Computed values

rhombohedral Zr16Cd5Ga5N8 (space group #160) / r²SCAN / magnetic moment 0.00 Bohr magnetons per atom
triclinic Na2CrGe8Te11 (space group #1) / r²SCAN / magnetic moment 0.10 Bohr magnetons per atom
monoclinic Sc5O7 (space group #12) / r²SCAN / magnetic moment 0.00 Bohr magnetons per atom
Ag2SnSe2S (space group Cmc21) / r2SCAN+rVV10 / magnetic moment 0.00 Bohr magnetons per atom